Simulation summary

Calculations on Fe3MnNb2 (P63/mmc) with r²SCAN yield a reflectance (450 nm) of 57 %, a reflectance (550 nm) of 61 %, a reflectance (633 nm) of 63 % and a reflectance (650 nm) of 63 %.